DFT-PBEsol predicts that a Ge atom occupying a P lattice site (Ge_P) in Rb4CdP2 in R-3m, #166 (substitution level 1/8) has a substitution energy of 1.48 eV. DFT-HSE06 gives a B atom occupying a S lattice site (B_S) (4-fold site) in Chevrel-phase Mo3S4 (substitution level 1/16) (remark: doubtful: it includes the strain energy of another functional's geometry) a substitution energy of 3.35 eV. optB88-vdW gives a Nb atom occupying a vanadium lattice site (Nb_V) in Ba2VS4 in P21/m, #11 (substitution level 1/4) (remark: doubtful: it includes the strain energy of another functional's geometry) a substitution energy of 0.08 eV. SevenNet-0 (machine-learned potential) predicts that an Ag atom occupying a Zn lattice site (Ag_Zn) (next to 2 Pd and 10 Zn) in PdZn8 in I4/mmm, #139 (substitution level 1/24) has a substitution energy of -0.17 eV.